HSE06 run on Be2B3C2N7 (space group P1, triclinic) finished: calculated least direct gap = 3.80 eV
PBEsol run on Ti4Lu3LaO14 (space group R32, rhombohedral) finished: shear modulus = 70 GPa, Young's modulus = 180 GPa
r2SCAN+rVV10 run on Mo4Te5Se3 (space group R3m, rhombohedral) finished: shear modulus = 29 GPa, Young's modulus = 70 GPa
HSE06 run on HfAu2MgS4 (space group P2/m, monoclinic) finished: calculated band gap = 1.55 eV
r2SCAN run on GaCd2F7 (space group Pnma, orthorhombic) finished: net moment = 0.00 μB per atom
r2SCAN+rVV10 run on Na2InGaSn4 (space group P21) finished: shear modulus = 23 GPa, Young's modulus = 59 GPa
r2SCAN+rVV10 run on Bi8AuPd3 (space group R-3, rhombohedral) finished: calculated band gap = 0.00 eV
r2SCAN run on LaO3 (010) (space group Cmcm, orthorhombic) finished: surface energy = 0.32 J/m²
Meep, on r2SCAN+U with the gap of HSE06 run on PdCuO2 (space group Pmna, orthorhombic) finished: wire-grid extinction ratio at 365 nm = 20.8 dB, wire-grid transmittance at 365 nm = 70 %
r2SCAN+rVV10 with the gap of HSE06, with independent particles run on MgK2Te2 (space group Ibam, orthorhombic) finished: film's extinction coefficient k at 248 nm = 1.41, film's refractive index n at 248 nm = 3.16
r2SCAN run on PbP2N4 (space group Ama2) finished: volume = 12.4 Å³ per atom
r2SCAN, from the Fermi surface run on SbPo2Te2 (space group R-3m, rhombohedral) finished: mean plasma frequency in r2SCAN = 7.23 eV
HSE06 run on Ba2Sc2O4(CO3) (space group P-3m1) finished: calculated band gap = 4.44 eV
r2SCAN+U run on CuPbGe2O6 (space group P21/c, monoclinic), temperature: 300 (remark: without scattering by spins) finished: lattice thermal conductivity in its best direction at 300 K by the Boltzmann equation in r2SCAN+U = 2.40 W/(m K), mean lattice thermal conductivity with one isotope of each element at 300 K by the Boltzmann equation in r2SCAN+U = 1.88 W/(m K), lattice thermal conductivity along a at 300 K by the Boltzmann equation in r2SCAN+U = 1.42 W/(m K), lattice thermal conductivity along b at 300 K by the Boltzmann equation in r2SCAN+U = 1.82 W/(m K), lattice thermal conductivity along c at 300 K by the Boltzmann equation in r2SCAN+U = 2.29 W/(m K)
r2SCAN run on Ge2Si (space group P42/ncm) finished: calculated band gap = 0.91 eV
r2SCAN run on ScNiZnAl (space group F-43m) finished: calculated band gap = 0.00 eV
r2SCAN run on NH4AlGeO4 (space group Pna21) finished: density-of-states mass of the holes = 4.88 mₑ, electrons' least distance to the next band, among the states near their edge = 1.43 eV, electron mass in the lightest direction = 0.45 mₑ, electrons' distance to the next band at their edge = 1.96 eV, hole mass in the lightest direction = 5.34 mₑ, hole mass in the heaviest direction = 7.76 mₑ
Boltzmann equation in PET-OMat, on a structure that the potential relaxed and DFT didn't run on CeHf7O16 (space group P-42m), temperature: 300 finished: share of the heat-carrying phonons' scattering that is by four-phonon collisions at 300 K by the Boltzmann equation in a learned potential = 7.3 %, free path beyond which half of the heat is carried at 300 K by the Boltzmann equation in a learned potential = 33.9 nm, lattice thermal conductivity along a at 300 K by the Boltzmann equation in a learned potential = 9.39 W/(m K), lattice thermal conductivity along b at 300 K by the Boltzmann equation in a learned potential = 9.39 W/(m K), lattice thermal conductivity along c at 300 K by the Boltzmann equation in a learned potential = 4.38 W/(m K)
r2SCAN run on Al2AuTa3C (space group Fd-3m, cubic) finished: shear modulus = 124 GPa, Young's modulus = 310 GPa
r2SCAN run on Ca7Nb8O24 (space group Pm) finished: density = 4.83 g/cm³, cohesive energy = 6.53 eV/atom, states at Fermi level = 0.291 per eV per atom
r2SCAN+rVV10 run on InRbP (space group C2/m, monoclinic) finished: bulk modulus = 32 GPa
PBEsol run on YThH4 (space group I41/amd) finished: volume = 12.4 Å³ per atom
r2SCAN run on Lu2IBr5 (space group F222, orthorhombic) finished: volume = 47.9 Å³ per atom
Boltzmann equation in r2SCAN+rVV10 run on Cd3MgSb8 (space group C222, orthorhombic), temperature: 300 finished: mean lattice thermal conductivity at 300 K by the Boltzmann equation in r2SCAN = 1.45 W/(m K), lattice thermal conductivity in its worst direction at 300 K by the Boltzmann equation in r2SCAN = 1.15 W/(m K), ratio of the best direction's lattice thermal conductivity to the worst's at 300 K by the Boltzmann equation in r2SCAN = 1.65, mean width of the phonons, as a share of their frequency, at 300 K by the Boltzmann equation in r2SCAN = 2.30 %, share of the lattice thermal conductivity that is tunnelling between modes at 300 K by the Boltzmann equation in r2SCAN = 7.00 %